Compound  Symmetry  System  Functional  Remark  Result
dissociative electron attachment to gas-phase S2F2 yielding SSF⁻ + F  -  parent molecule: disulfur difluoride  CCSD(T)//ωB97X-D3(BJ)  not checked against measurements  thermodynamic threshold (T = 0 K) 1.11 eV
sublimation 1/2 Zn2(C6H19N4Si)2(Et)2(s) → ZnC8H24N4Si(g) (C6H19N4Si has SMILES CN(C)[Si]([NH-])(N(C)C)N(C)C)  -  molecular solid crystallizing in P21/c, primitive cell containing 2 formula units  rev-vdW-DF2  this method missed its lab check on differences between like compounds; this functional's sublimation energies depend on the pseudopotentials  E_sub (no ZPE or thermal corrections) 140.0 kJ mol⁻¹; Δ_subH at 298 K (approximated by static Δ_subE − 2RT) 135.1 kJ mol⁻¹
InN  -  antimony replacing indium (SbIn), +2 charge state, 1 × 10²⁰ defects per cm³, excluding phonon scattering by free carriers  r2SCAN + T-matrix and Boltzmann transport  this method missed its lab check on dopants that give free carriers  average phonon-defect relaxation rate 1/τ at 0.5 THz, mass mismatch only 7.5e-05 ns⁻¹; average phonon-defect relaxation rate 1/τ at 1 THz, mass mismatch only 0.0013 ns⁻¹; average phonon-defect relaxation rate 1/τ at 1.5 THz, mass mismatch only 0.0073 ns⁻¹; average phonon-defect relaxation rate 1/τ at 2 THz, mass mismatch only 0.030 ns⁻¹; average phonon-defect relaxation rate 1/τ at 3 THz, mass mismatch only 0.32 ns⁻¹; average phonon-defect relaxation rate 1/τ at 4 THz, mass mismatch only 0.36 ns⁻¹
clean (0001) facet of Ru  -  reaction HfI4 → HfI3* + I* at a full inhibitor layer of butylphosphonic acid (bound by BuPO3H2 → PC4H10O3* + ½ H2; 5.7 per nm²), 1.57 nm² periodic slab, gas held at 10 Pa  transition-state theory on r2SCAN+rVV10  not checked against measurements; from a constrained structure, not a true saddle; the final products' energy is unknown; the inhibitors move aside, over an unknown barrier; the reference layer relaxed to a lower form; with estimated vibrations  log10(net TOF / s⁻¹) at 150 °C, without competing reactions -72.3; log10(net TOF / s⁻¹) at 250 °C, without competing reactions -58.8; log10(net TOF / s⁻¹) at 350 °C, without competing reactions -49.6
L12 Sn3La  No. 221  r2SCAN-relaxed structure  r2SCAN + Boltzmann transport with a constant mean free path  not checked against measurements  transverse orbital magnetoresistance Δρ/ρ at Bλ = 100 T nm (averaged over three axes) 2.3 %; transverse orbital magnetoresistance Δρ/ρ at Bλ = 1000 T nm (averaged over three axes) 51 %; orbital Δρ/ρ (B ∥ I, three-axis average, Bℓ = 100 T nm) 1.6 %; orbital Δρ/ρ (B ∥ I, three-axis average, Bℓ = 1000 T nm) 21 %
Al dopant on the Hf site at the 180° (010) domain wall in orthorhombic Pca2_1 Hf0.5Zr0.5O2  -  tetragonal motif maintained, polar layers lined up, layer-by-layer cation alternation along the c axis, -1 charge state, defect at x = 0, y = 0, z = 0 of the nonpolar parent cell, 1 defect per 53 Å² of domain wall  r2SCAN+rVV10  -  shortest bond length of Al at its most favourable position at the domain wall 1.83 Å; Bader charge of Al at its most stable site at the domain wall 2.58 e; distance from Al to its nearest bonded neighbour in the preferred domain 1.89 Å; QB(Al), lower-energy domain 2.60 e
the reaction H2O* → OH* + H* on Co/Si-terminated CoSi2(110)  -  -  rev-vdW-DF2  this method missed its lab check  activation barrier relative to the adsorbed reactant 0.57 eV; transition-state energy relative to the gas-phase reactant 0.06 eV
F-covered monoclinic HfO2(-111), 18.3 F atoms/nm²  -  etch step *HfF5 + HCl(g) → *HfF5-Cl + H (on 1 F) (HCl splitting its H-Cl bond), periodic surface cell, 1.31 nm² in area  r2SCAN+rVV10  not checked against measurements; the surface is metastable, as it has a lower form  adsorption energy of the unreacted molecule (negative = exothermic) -0.37 eV
HfO2:Y,Ta (12.5 and 12.5 cat%, respectively) in the monoclinic P21/c phase  -  stress-free, Hf24Y4Ta4O64 SQS supercell, one configuration  PBEsol  not checked against measurements  smallest of the three pseudocubic lattice parameters 5.114 Å; intermediate edge length of the pseudocubic cell 5.199 Å; longest pseudocubic lattice parameter 5.280 Å
aqueous conversion of [Si(C3H2O4)(OH)3]⁻ (trigonal bipyramidal, singlet, ligand bound by 2 carboxyl O) to [Si(C3H2O4)(OH)3]⁻ (tetrahedral, singlet, ligand bound by 1 carboxyl O)  -  ligand, in any protonation state: malonate  PBE0-D3(BJ)/SMD//B3LYP-D4 with no outer waters  not checked against measurements  ΔG° at 25 °C 1.6 kJ mol⁻¹
SiHF3 adsorbate on Mo(111)  -  -  r2SCAN+rVV10//rev-vdW-DF2  the same calculation in rev-vdW-DF2 missed its lab check; some starts fell apart, so it may be short-lived  surface binding energy of the adsorbate, Eb (negative if bound) -0.50 eV; formation energy w.r.t. HF(g) + SiH4(g) + H2(g) -4.65 eV
second saddle point along the reaction path for Ge–Sn bond rupture by HF in water-solvated GeH3-SnH3 (cluster model for GeSn)  -  3 further explicit waters, etchant at 1 mol/L, direct path with no adduct; at this point: 2 H transfers  B3LYP-D4/C-PCM  -  Ge(central)–Sn(leaving) bond length 3.720 Å; magnitude of the imaginary wavenumber 1289 cm-1
a free-standing (211) film of 3 cation layers cut from antipolar orthorhombic (Pbca) ZrO2  -  indexed on a 10.1 × 5.3 × 5.1 Å cell, bare  r2SCAN+rVV10  the same calculation in HSE06 missed its lab check; the k-mesh can miss a band edge  IE from the bulk valence band edge (two-face mean) 7.42 eV
gas-phase ion-pair formation e⁻ + InMe(OH) → InMe⁺ + OH⁻ + e⁻  -  -  r2SCAN-D4//ωB97X-D3(BJ)  not checked against measurements  thermodynamic threshold (T = 0 K) 8.23 eV
non-crystalline In-Ga oxide of metal composition In:Ga = 1:1  -  Ga atom (bonded to 4 O; 3.99 Å from the defect) at interstitial H (charge +1; as a hydroxyl; nearest metals Ga at 2.4 Å, In at 2.6 Å, Ga at 2.9 Å, In at 3.0 Å and In at 3.2 Å)  r2SCAN  such values missed their lab check; a learned potential made the glass  gallium-71 quadrupolar coupling C_Q -18.7 MHz; quadrupole asymmetry parameter η 0.84
splitting of chemisorbed CH3N into adsorbed CH3 and a nitrogen adatom on Al-terminated RuAl(100)  -  -  rev-vdW-DF2  not checked against measurements  energy change of the surface reaction, each species adsorbed on its own -0.31 eV